Simulation summary

TPSS predicts that MnPbS2 (space group C2/m) has a largest spin moment on one atom of 4.272 μB. PBE+U predicts that CrMn9O16V2 (space group C2/m) has a largest spin moment on one atom of 4.620 μB. GGA-PBEsol predicts that Cd2MnTe3 (space group Cm) (uniaxially strained by +2% along [010]) has a largest spin moment on one atom of 4.022 μB, an energy relative to the unstrained cell of 1.506 meV/atom and a uniaxial stress, positive in tension of 0.782 GPa. mBJ gives CoF4Ni (space group Cmmm) (under biaxial strain of +3.6% in the (001) plane, other dimensions fixed) a largest spin moment on one atom of 2.862 μB. GGA-PBEsol gives Cs2MnTe2 (space group Ibam) (uniaxially strained by -3% along [010]) a largest spin moment on one atom of 4.070 μB, an energy relative to the unstrained cell of 3.672 meV/atom and a uniaxial stress, positive in tension of -0.888 GPa. GGA-PBE gives La12Ni6Pb (space group Im-3) a largest spin moment on one atom of 0.000 μB. GGA-PBE gives Ca2Ni5Ga6Al6 (space group R-3m) a largest spin moment on one atom of 0.000 μB. r²SCAN predicts that F6NiZr (space group Fm-3m) has a largest spin moment on one atom of 1.810 μB.